Computed values

Pb_Si (site 1 of 3) in tetragonal Zn₃MgBa₂Si₄ (space group P4̄m2) (5% Pb) was studied in DFT-PBEsol (remark: doubtful), where its density of states within about 0.4 eV of the Fermi level equals 0.214 states/eV per atom.